First-principles data

Q: What does LDA give for neutral interstitial nitrogen (N_i) in LaCoNi (No. 187) (cell size N_atoms = 24)?
A: The spin polarisation in the vicinity of the Fermi level is -5.06 %, the total spin magnetic moment of the cell is 2.12 Bohr magnetons and the maximum local spin moment is 0.894 Bohr magnetons.

Task: estimate the HSE06 result for ScVAu4 (110) (No. 123) (film 9.7 angstroms in thickness) (remark: doubtful).
Answer: spin polarisation in the vicinity of the Fermi level -16.36 %

Task: estimate the HSE06 result for VTlF2 (11-20) (No. 166) (film 8.2 angstroms in thickness).
Answer: spin polarisation in the vicinity of the Fermi level 4.93 % and maximum local spin moment 2.441 Bohr magnetons

Q: What does PBEsol give for Co3Cu4 (100) (No. 107) (film 3.7 angstroms in thickness) (remark: doubtful)?
A: The spin polarisation in the vicinity of the Fermi level is -60.68 %.

Task: estimate the r2SCAN result for FeNiSnO4 (No. 74).
Answer: spin polarisation in the vicinity of the Fermi level -94.49 % and maximum local spin moment 3.354 Bohr magnetons

Task: estimate the PBEsol result for the (11-20) surface of Co3NiCu2 (P-6m2) (3.7 Å film) (remark: doubtful).
Answer: spin polarisation in the vicinity of the Fermi level -62.62 %

Task: estimate the HSEsol result for RhCoPt2 (No. 166) (remark: doubtful: the cells may be in different spin or electronic states, so their differences needn't come from the stated change).
Answer: spin polarisation in the vicinity of the Fermi level -12.46 %

Q: What does HSE06 give for hafnium on the zirconium site (HfZr) (6-fold site) in Zr10FeSb5 (No. 5) (1 in every 20 substituted) (remark: doubtful: the cells may be in different spin or electronic states, so their differences needn't come from the stated change)?
A: The spin polarisation in the vicinity of the Fermi level is -4.05 % and the total spin magnetic moment of the cell is 4.911 Bohr magnetons.

Task: estimate the r2SCAN result for a sheet of Li2OsCl6 (R-3) (1 layer).
Answer: spin polarisation in the vicinity of the Fermi level -100 % and maximum local spin moment 1.323 Bohr magnetons

Task: estimate the r2SCAN result for Sr2ScTiO6 (No. 12).
Answer: spin polarisation in the vicinity of the Fermi level -54.67 % and maximum local spin moment 0.180 Bohr magnetons

Q: What does r2SCAN give for manganese on the molybdenum site (MnMo) in cubic perovskite BaMoO3 (1 in every 8 substituted) (remark: doubtful)?
A: The spin polarisation in the vicinity of the Fermi level is -2.65 %.

Task: estimate the r2SCAN result for MnCu2Ga (110) (No. 225) (film 8.3 angstroms in thickness) (remark: doubtful).
Answer: spin polarisation in the vicinity of the Fermi level -19.73 %

Q: What does HSE06 give for Au substituting for Nb in NbCo2 (Fd-3m) (1 in 8)?
A: The spin polarisation in the vicinity of the Fermi level is 2.62 % and the maximum local spin moment is 2.174 Bohr magnetons.

Task: estimate the r2SCAN result for a 2D sheet of FeCoTe4 (No. 10) (layer number N = 1) (remark: doubtful).
Answer: spin polarisation in the vicinity of the Fermi level -21.90 %

Q: What does PBEsol give for ErAgTe2 (100) (No. 113) (film 3.5 angstroms in thickness)?
A: The spin polarisation in the vicinity of the Fermi level is -67.59 % and the maximum local spin moment is 2.464 Bohr magnetons.

Q: What does HISS give for manganese on the molybdenum site (MnMo) (15-fold site) in Mo4Ni3 (No. 65) (1 in every 16 substituted)?
A: The spin polarisation in the vicinity of the Fermi level is 25.44 %, the total spin magnetic moment of the cell is 13.91 Bohr magnetons and the maximum local spin moment is 4.234 Bohr magnetons.

Q: What does r2SCAN give for a neutral iron-on-zinc antisite defect (FeZn) in La2FeZnO6 (No. 148) (cell size N_atoms = 40) (remark: doubtful)?
A: The spin polarisation in the vicinity of the Fermi level is 37.66 % and the total spin magnetic moment of the cell is 21.99 Bohr magnetons.

Q: What does HSE06 give for MnAuZn2 (100) (No. 119) (film 6.0 angstroms in thickness) (remark: doubtful)?
A: The spin polarisation in the vicinity of the Fermi level is 7.39 %.

Task: estimate the PBEsol result for CoNi5Cu4 (110) (No. 123) (film 3.5 angstroms in thickness) (remark: doubtful).
Answer: spin polarisation in the vicinity of the Fermi level -69.08 %

Q: What does LDA give for molybdenum on the tantalum site (MoTa) in Ba2TiTaO6 (No. 225) (1 in every 4 substituted) (remark: doubtful)?
A: The spin polarisation in the vicinity of the Fermi level is 0.91 % and the total spin magnetic moment of the cell is 1.083 Bohr magnetons.

Task: estimate the HSE06 result for a neutral chromium-on-titanium antisite defect (CrTi) in Cu2Ti3CrS8 (No. 166) (cell size N_atoms = 28) (remark: not the ground state; doubtful).
Answer: spin polarisation in the vicinity of the Fermi level -55.54 % and total spin magnetic moment of the cell 8.021 Bohr magnetons

Task: estimate the PBEsol result for CoPtZn2 (110) (No. 225) (film 6.2 angstroms in thickness) (remark: doubtful).
Answer: spin polarisation in the vicinity of the Fermi level -62.59 %

Task: estimate the PBEsol result for copper on the palladium site (CuPd) in half-Heusler DyPdBi (1 in every 8 substituted).
Answer: spin polarisation in the vicinity of the Fermi level -90.74 %

Task: estimate the GAM result for yttrium on the scandium site (YSc) in ScCu2O4 (No. 15) (1 in every 4 substituted).
Answer: spin polarisation in the vicinity of the Fermi level 26.18 %, total spin magnetic moment of the cell 3.361 Bohr magnetons and maximum local spin moment 0.342 Bohr magnetons

Task: estimate the HSE12 result for Mg substituting for Si in CoNiSi (Pnma) (1 in 8).
Answer: spin polarisation in the vicinity of the Fermi level 1.87 %

Q: What does r2SCAN give for FeRh2Al8 (001) (No. 71) (film 10.7 angstroms in thickness) (remark: not the ground state)?
A: The spin polarisation in the vicinity of the Fermi level is -3.83 % and the maximum local spin moment is 1.714 Bohr magnetons.

Q: What does HSE06 give for a neutral zinc-on-nickel antisite defect (ZnNi) (site 1 of 2) in Ni6ZnSn (No. 187) (cell size N_atoms = 24) (remark: doubtful)?
A: The spin polarisation in the vicinity of the Fermi level is -9.63 % and the total spin magnetic moment of the cell is 7.953 Bohr magnetons.

Q: What does PBEsol give for Sr3Co2O4Cl2 (101) (No. 139) (film 7.6 angstroms in thickness) (remark: doubtful)?
A: The spin polarisation in the vicinity of the Fermi level is -85.30 %.

Task: estimate the LDA result for Hf2MnO3 (P-62c) (remark: doubtful).
Answer: spin polarisation in the vicinity of the Fermi level 53.27 %

Q: What does HSE06 give for a (110) film of Ir2ZnAl (about 13 Å thick, with Co for the outermost Ir)?
A: The spin polarisation in the vicinity of the Fermi level is -1.57 % and the maximum local spin moment is 1.821 Bohr magnetons.

Task: estimate the PBEsol result for a neutral manganese-on-palladium antisite defect (MnPd) in SrPdMnGe2 (No. 119) (cell size N_atoms = 25) (remark: doubtful: the cells may be in different spin or electronic states, so their differences needn't come from the stated change).
Answer: spin polarisation in the vicinity of the Fermi level 9.70 % and total spin magnetic moment of the cell 12.48 Bohr magnetons

Q: What does PBEsol give for nitrogen on the oxygen site (NO) in Ag2NiO2 (No. 166) (7.14% N substitution) (remark: doubtful)?
A: The spin polarisation in the vicinity of the Fermi level is 13.02 % and the total spin magnetic moment of the cell is 1.352 Bohr magnetons.